At the r2SCAN+rVV10 with HSE06 band edges level, Fm-3m Pd(110) on F-43m GaN(110) (remark: this method failed a lab check: a barrier's change between two metals on one substrate) shows a Φ_Bn of 1.26 eV and a Φ_Bp of 1.74 eV. In the lab, Pd on GaN shows a Schottky barrier for electrons of 0.94 eV (n-type) and a Schottky barrier for holes of 1.5 eV (chemically cleaned, air-exposed surface, SXPS).

At the r2SCAN+rVV10 with HSE06 band edges level, the cubic Bi2Ir2O7 (100)/tetragonal CaHCl (001) interface (remark: this method failed a lab check: a barrier's change between two metals on one substrate) shows a Φ_Bn of 2.71 eV and a Φ_Bp of 2.22 eV.

According to r2SCAN with HSE06 band edges, an YB12 contact on H-terminated diamond (100) (remark: this method failed its lab check) has a Φ_Bn of 4.47 eV and a Φ_Bp of 0.82 eV.

According to r2SCAN with HSE06 band edges, a Gd5Si3 contact on ZnO (0001) (remark: this method failed its lab check; 4f levels left out) has a Φ_Bn of -0.47 eV and a Φ_Bp of 2.97 eV.

At the r2SCAN+rVV10 with HSE06 band edges level, Ni(111) on HfO2(001) (tetragonal zirconia structure) shows a Φ_Bn of 2.00 eV. In the lab, Ni on HfO2 shows a Schottky barrier for electrons of 3.4 eV (ALD film on (100) Si, internal photoemission).

At the r2SCAN+rVV10 with HSE06 band edges level, the tetragonal Ti5Te4 (110)/rhombohedral Ba2NF (10-14) interface (remark: this method failed a lab check: a barrier's change between two metals on one substrate) shows a Φ_Bn of 0.16 eV and a Φ_Bp of 1.68 eV.

According to r2SCAN+rVV10 with HSE06 band edges, the hexagonal Ti2AlC (0001)/cubic ZnCr2O4 (111) interface (remark: this method failed a lab check: a barrier's change between two metals on one substrate) has a Φ_Bn of 1.54 eV and a Φ_Bp of 2.71 eV.

According to r2SCAN with HSE06 band edges, a Zr3Si2 contact on Si (100), with segregated Al (remark: this method failed its lab check) has a Φ_Bn of 0.21 eV and a Φ_Bp of 0.91 eV.

At the r2SCAN+rVV10 with HSE06 band edges level, ML arsenene on an Ir (110) electrode (remark: the sheet didn't stay whole; this method failed a lab check: a barrier's change between two contacts, against spectra) shows a Φ_Bn of 0.958 eV and a Φ_Bp of 1.147 eV.

According to r2SCAN with hybrid band edges, amorphous Ta0.7Hf0.3O2.35 on GaN (remark: a learned potential made the glass; this method failed a lab check: barrier for electrons) has a conduction band offset (Ta0.7Hf0.3O2.35 minus GaN) of 1.418 eV.

At the r2SCAN with HSE06 band edges level, a HfGa3 contact on GaN (000-1) (remark: this method failed its lab check) shows a Φ_Bn of 0.66 eV and a Φ_Bp of 2.49 eV.

According to r2SCAN+rVV10 with HSE06 band edges, the cubic V (100)/orthorhombic Ag2GeS3 (110) interface (remark: this method failed a lab check: a barrier's change between two metals on one substrate) has a Φ_Bn of 0.17 eV and a Φ_Bp of 1.46 eV.

At the r2SCAN+rVV10 with HSE06 band edges level, CuPd (110) on top of Ca-ended CaZrO3 (010) shows a Φ_Bn of 2.60 eV.

At the r2SCAN+rVV10 with HSE06 band edges level, the tetragonal Mo5Si3 (110)/orthorhombic MgNb2O6 (010) interface (remark: this method failed a lab check: a barrier's change between two metals on one substrate) shows a Φ_Bn of 0.92 eV and a Φ_Bp of 4.26 eV.

At the r2SCAN with hybrid band edges level, the a-Al0.6Ga0.4O1.5–SiGe3 interface (remark: a learned potential made the glass; this method failed its lab check) shows a conduction band offset (Al0.6Ga0.4O1.5 minus SiGe3) of 1.166 eV and a valence band offset (barrier for holes from SiGe3 into Al0.6Ga0.4O1.5) of 4.102 eV.

At the r2SCAN with HSE06 band edges level, CuGa2 on diamond(110) (remark: this method failed its lab check) shows a Φ_Bn of 4.22 eV and a Φ_Bp of 1.07 eV.

According to r2SCAN with HSE06 band edges, a Mo3Si contact on Si (100), with segregated B (remark: this method failed its lab check) has a Φ_Bn of 0.53 eV and a Φ_Bp of 0.59 eV.

At the r2SCAN+rVV10 with HSE06 band edges level, the tetragonal FePt (100)/monoclinic Sc2Si2O7 (110) interface (remark: this method failed a lab check: a barrier's change between two metals on one substrate) shows a Φ_Bn of 1.23 eV and a Φ_Bp of 5.16 eV.

According to r2SCAN with hybrid band edges, the a-CaGeO3–4H-SiC interface (remark: a learned potential made the glass; this method failed a lab check: barrier for electrons) has a conduction band offset (CaGeO3 minus 4H-SiC) of 0.291 eV.

According to r2SCAN+rVV10 with HSE06 band edges, the cubic CoSi (100)/tetragonal InGaAs2 (100) [zincblende (110)] interface (remark: this method failed a lab check: a barrier's change between two metals on one substrate) has a Φ_Bn of -0.03 eV and a Φ_Bp of 0.58 eV.

According to r2SCAN+rVV10 with HSE06 band edges, CoAl (110) on top of corundum-structured Al2O3 (11−20) has a Φ_Bn of 3.41 eV.

According to r2SCAN with HSE06 band edges, a Lu contact on Ge (100) has a Φ_Bn of 0.03 eV and a Φ_Bp of 0.62 eV.

According to r2SCAN+rVV10 with HSE06 band edges, I4/mcm CuAl2(110) on P3121 AlPO4(0001) (remark: this method failed a lab check: a barrier's change between two metals on one substrate) has a Φ_Bn of 2.67 eV and a Φ_Bp of 5.17 eV.

According to r2SCAN+rVV10 with HSE06 band edges, K (110) on top of NaF (001) has a Φ_Bn of 1.64 eV.

According to r2SCAN with HSE06 band edges, a Ta2Ni contact on 3C-SiC (100) (remark: this method failed its lab check) has a Φ_Bn of 0.46 eV and a Φ_Bp of 1.76 eV.

At the r2SCAN with HSE06 band edges level, a Cu contact on AlGaN2 (000-1) (remark: this method failed its lab check) shows a Φ_Bn of 3.16 eV and a Φ_Bp of 1.02 eV.

At the r2SCAN with hybrid band edges level, the a-Ge0.6Hf0.4O1.22N0.52–4H-SiC interface (remark: a learned potential made the glass; this method failed a lab check: barrier for electrons) shows a conduction band offset (Ge0.6Hf0.4O1.22N0.52 minus 4H-SiC) of 0.391 eV.

According to r2SCAN with HSE06 band edges, a Sc3CoC4 contact on O-terminated diamond (100) (remark: this method failed its lab check) has a Φ_Bn of 3.83 eV and a Φ_Bp of 1.46 eV.

At the r2SCAN+rVV10 with HSE06 band edges level, the tetragonal MnPd (110)/monoclinic ZrS3 (001) interface (remark: this method failed a lab check: a barrier's change between two metals on one substrate) shows a Φ_Bn of 0.19 eV and a Φ_Bp of 1.78 eV.

At the r2SCAN+rVV10 with HSE06 band edges level, the hexagonal Cd (0001)/trigonal SrGeTeO6 (0001) interface (remark: this method failed a lab check: a barrier's change between two metals on one substrate) shows a Φ_Bn of 0.78 eV and a Φ_Bp of 4.47 eV.

At the r2SCAN with HSE06 band edges level, a Rh3Te2 contact on 4H-SiC (000-1) (remark: this method failed its lab check) shows a Φ_Bn of 1.20 eV and a Φ_Bp of 1.93 eV.

According to r2SCAN+rVV10 with HSE06 band edges, CoAl (110) on top of Hf-ended SrHfO3 (101) has a Φ_Bn of 2.89 eV.